compound & symmetry & system & method & Bader charge of the Ge atom in charge state +4 [e] & Bader charge of the Ge atom in charge state 0 [e] & Bader charge of the Ge atom in charge state -2 [e] \\
\hline
orthorhombic perovskite PbZrO3 & No. 55 & Ge incorporated on the Zr sublattice & DFT-r2SCAN & 2.47 & 2.49 & 1.37 \\